Simulation summary

## GeZrO4(100) surface in Cmmm, No. 65, film thickness 6.6 Å
HSE06@PBE results
theoretical E_gap: 3.2 eV

## AlGaHgO4 in R3m, No. 160
PBEsol results
theoretical E_gap: 0.5 eV

## chalcopyrite GaAgSe2(110) surface in I-42d, No. 122, film thickness 4.2 Å
HSE06@PBE results
theoretical E_gap: 3.2 eV
lab value: bulk GaAgSe2 (chalcopyrite, I-42d): band gap = 1.8 eV (298 K, direct)

## SnMo3Te8 in Pm, No. 6, freestanding sheet, N = 2 layers
PBE+D3(BJ) results
theoretical E_gap: 0.0 eV

## CdAs in Pbca, No. 61
PBE+D4 results
remark: doubtful: the gap is so narrow that the bands may be crossed or inverted
theoretical E_gap: 0.1 eV

## orthorhombic BaI2(001) surface, film thickness 10.8 Å
HSE06@PBE results
theoretical E_gap: 5.0 eV

## Pd3Ir in P21/m, No. 11
PBEsol results
theoretical E_gap: 0.0 eV

## Ga2NAs in Pmn21, (100) surface, 3.6 Å film
PBEsol+D3(BJ) results
theoretical E_gap: 2.0 eV